crystal  symmetry  functional  volume [A^3/atom]
AlI₄Li  No. 82  r2SCAN+D3(BJ)  39.0